Simulation summary

At the HSE06 level, a (11-20)-oriented surface of VGaO2 (R-3m) (6.9 Å thick layer) shows a vacuum work function of 3.74 eV. According to HISS, a (100) film of CaRuSn (about 9 Å thick (on the ordered crystal's own axes), with Sr for the outermost Ca) has a vacuum work function of 3.14 eV. According to r2SCAN+rVV10, a (110)-oriented surface of Zr2Ti2CrN5 (I4/mmm) (4.4 Å thick layer) has a vacuum work function of 2.44 eV. According to LDA, the (10-11) surface of AlB2-type MgB2 (P6/mmm) (10.6 Å film) has a vacuum work function of 3.85 eV. According to r2SCAN, a (101)-oriented surface of Ta5Fe (P4/mmm) (6.0 Å thick layer) has a vacuum work function of 3.73 eV. According to PBEsol, the (010) surface of InAlBP3 (Imm2) (7.4 Å film) has a vacuum work function of 4.81 eV. At the optB88-vdW level, a (111)-oriented surface of Rh6Al2B (Fm-3m) (13.5 Å thick layer) shows a vacuum work function of 5.21 eV. According to HSE06, the (10-10) surface of Hf6NO (R-3) (8.0 Å film) has a vacuum work function of 3.23 eV. According to HSE06, a (100)-oriented surface of CaFeSn3 (I4mm) (9.4 Å thick layer) (remark: doubtful: the cells may differ in a second way, such as a distortion that only some of them made, so their differences needn't come from the stated change) has a vacuum work function of 3.95 eV. According to PBEsol, a (10-10) film of Y6GaAs2 (about 14 Å thick, orientation given in the ordered crystal's axes, with lanthanum in place of the outermost yttrium) has a vacuum work function of 2.78 eV. At the vdW-DF-cx level, a (11-20)-oriented surface of Ag3Cu (R-3m) (7.0 Å thick layer) shows a vacuum work function of 4.11 eV. At the PBEsol level, a (010)-oriented surface of BaIn2Ga (Amm2) (7.6 Å thick layer) shows a vacuum work function of 3.54 eV.